Computed values

We ran HSE06 hybrid DFT on a Zn_{Si}-Cr_{i} pair in Si (charge -1, spin 5/2, about C3v symmetry, nucleus: Si with 4 Si at 2.36 Å, 4.53 Å from the atom with the most spin, mean of 3 alike) and found that its N↑ − N↓ in the atom's Voronoi cell is 0.009 electrons, its l = 0 projected spin population in the atom's PAW sphere is 0.002 electrons and its d-orbital spin population in the atom's PAW sphere is 0.001 electrons.
We ran LAK on r2SCAN geometries on an O atom (bonded to 2 In and 2 Ga; to 1 In and 2 Ga without the defect; 4.00 Å from the defect) at interstitial H (charge +1; as a hydroxyl; nearest metals Ga at 2.5 Å, In at 2.7 Å, In at 2.7 Å, Ga at 2.8 Å and In at 3.1 Å) in In-Ga-O in the amorphous phase (In:Ga at. ratio 1:1) (remark: such values missed their lab check; a learned potential made the glass) and found that its C_Q(¹⁷O) is 3.35 MHz.
When gaseous SiF(OMe)2 (name: fluorodimethoxosilicon) is calculated with binary-encounter-Bethe (BEB) theory on G0W0 levels//ωB97X-D3(BJ) (remark: not checked against measurements), the electron-impact total ionization cross section (TICS) at 10 eV is 0.106 Å², the electron-impact total ionization cross section (TICS) at 12 eV is 0.313 Å², the electron-impact total ionization cross section (TICS) at 15 eV is 1.22 Å², the electron-impact total ionization cross section (TICS) at 20 eV is 3.64 Å², the electron-impact total ionization cross section (TICS) at 30 eV is 7.79 Å² and the electron-impact total ionization cross section (TICS) at 50 eV is 11.7 Å².
When Sb at the symmetric Σ17 [001] tilt grain boundary with (530) boundary plane in bcc Mo (0.87 nm² per solute atom) is calculated with r2SCAN meta-GGA (remark: not checked against measurements), the free-surface segregation energy, ΔE_seg^FS, relative to substitutional solute in bulk Mo, for the lowest-energy site on either fracture surface (negative = segregation favored) is -3.56 eV.